Calculated properties

When a neutral indium vacancy defect in monoclinic InLaSr2Te4 [P2/m, No. 10] (32-site supercell, all Δμ = 0 relative to the elemental phases) is calculated with PBEsol, the formation energy E_f is 0.54 eV.

When a neutral Sn vacancy in SnSi5 [Cmc21] (36-atom cell, Si-rich) is calculated with r²SCAN, the formation energy E_f is 4.07 eV.